Calculated properties

| crystal | case | functional | remark | lowest value of q among the stable charge states [e] |
|---|---|---|---|---|
| polar orthorhombic ZrO2 | interstitial argon atom (Ar_i) | hybrid DFT (HSE06) | the carriers may be the host's own; a lower state may be missing; a further charge may be stable; this method missed its lab check | -2 |